Simulation summary

- AlB2N3 in P63mc, ε_biax = -1% in the (0001) plane: r2SCAN meta-GGA calculated energy band gap 4.33 eV